Calculated properties

MgZr2N3 (space group C2/c), wavelength: 555, thickness: 200 / DFT (PBEsol) / ΔR between polarizations at 555 nm 8 points